Ta$_6$O in C2/m, biaxially strained by -1.2% in the (001) plane / HSE12s+SOC / mean atomic volume 16.0 Å^3/atom
LuBiO$_4$ in C2/c / PBEsol / mean atomic volume 12.6 Å^3/atom